According to r²SCAN, ScMn₂Al₅ (I4/mmm) has a volume per atom of 15 A^3/atom.

At the r²SCAN level, La₂TiN₃ (Immm) shows a crystallographic density D_x of 6.43 g/cm^3, a signed distance to the hull of all other phases (positive above) of 115 meV per atom and an energy of cohesion of 6.04 eV per atom.

According to HSE06+MBD, orthorhombic SiSe₂ (Ibam) (scheme: MBD, parts: chains) has a binding energy between chains from HSE06 with many-body dispersion of 85 meV/Å.

At the r2SCAN+rVV10 level, Li2HgCl4 (I-42m) shows an elastic shear modulus of 5 GPa and an E of 13 GPa.

At the r²SCAN level, La₃Mn₂S₆Cl (P2₁) shows a crystallographic density D_x of 4.35 g/cm^3, a signed distance to the hull of all other phases (positive above) of 77 meV per atom and an energy of cohesion of 5.11 eV per atom.

According to r²SCAN, Ti3FeAs2 (P21/m) has a net magnetic moment μ of 0.4 μB/atom.

At the HSE level, pyrochlore Sc₂Si₂O₇ (Fd3̄m) shows a computed band gap of 5.7 eV.

At the r²SCAN level, Fe₉Co₇ (Pm3̄m) shows a crystallographic density D_x of 8.30 g/cm^3, a signed distance to the hull of all other phases (positive above) of -5 meV per atom, an energy of cohesion of 4.90 eV per atom and a total DOS at the Fermi energy of 0.21 per eV per atom.

According to r²SCAN, Mn2CoB2 (Cmmm) has a heat of formation of -0.4 eV per atom.

According to r²SCAN, Ti₂SnO₆(001) surface (C2/m) has a surface energy per unit area of 0.9 J/m^2.

According to DD-r2SCANH with spin-orbit coupling, TeBr (C2/m) has a computed band gap of 1.3 eV.

At the HSE level, Ca₃Al₂O₆ (I4/mmm) shows a computed band gap of 4.2 eV.

At the r²SCAN level, GaV₃O₉ (C2/c) shows an elastic shear modulus of 30 GPa and an E of 74 GPa.

According to HSE, Mg4HgSe5 (R3m) has a computed band gap of 1.7 eV.

According to a fit to the RPA's screening (on r2SCAN's bands), SrZn₂P₂ (P3̄m1) has a screening parameter μ of 1.25 Å⁻¹.

At the r²SCAN level, La₃NiAlS₇ (P6₃) shows an elastic shear modulus of 28 GPa and an E of 73 GPa.

At the r²SCAN level, Ti₃TaGa₂N₂ (P3m1) shows a shear strain at maximum shear stress of 11 % and a theoretical shear strength of the (001) planes in the a direction of 11.86 GPa.

According to r²SCAN, the (10-13) surface of wurtzite GaP (P63mc) has a surface energy per unit area of 1.0 J/m^2. As measured, GaP (F-43m) has a surface energy of 1.5 J/m² (single crystal, (110) face, indentation bend fracture).

According to r2SCAN+DMFT at 600 K with a fixed double counting, G-phase Ta₆Co₁₆Ge₇ has a magnetic-ion share of the DMFT DOS at the gap edge where that share is smaller (0 if gapless or if a wide band sets the gap) of 0.00 %.

At the r²SCAN level, Ti3VMo (R3m) shows a net magnetic moment μ of 0.0 μB/atom.

According to r²SCAN, CaY₂BeO₅(100) surface (Pna2₁) (remark: may be polar) has a surface energy per unit area of 1.8 J/m^2.

At the r²SCAN level, the (010) surface of Cu4S3Br (Pmn21) shows a WF of 5.9 eV.

According to the RPA on formation and cohesion (on r2SCAN's orbitals), Ti₃Mo₃B₄ (Amm2) (remark: from hcp Ti) has an energy of formation from the elements within the RPA of -0.67 eV per atom.

According to diffusion Monte Carlo on cohesion (with LDA's fixed nodes), ScAl2F9 (P-3m1) has a DMC cohesive energy of 5.576 eV per atom.